α-TeO₂ [P4₁2₁2, No. 92], Bᵢ defect
functional: HSE06 hybrid DFT
remark: this charge state isn't settled
distance from the B atom to its nearest neighbour, O (charge +3): 1.35 Å
distance from the B atom to its nearest neighbour, O (charge +1): 1.39 Å
distance from the B atom to its nearest neighbour, O (charge 0): 1.37 Å
distance from the B atom to its nearest neighbour, O (charge -2): 1.35 Å